RPBE gives Cl diffusion along the Σ13 (510)[001] symmetric tilt grain boundary in fcc Cu (remark: the same calculation in r2SCAN missed its lab check) a Cl_Cu–V_Cu pair migration barrier along [001] of 0.97 eV, a Cl_Cu–V_Cu pair migration barrier along [1-50] of 2.09 eV, a Cl interstitial(cy) migration barrier along [001] of 0.48 eV and a Cl interstitial(cy) migration barrier along [1-50] of 1.53 eV.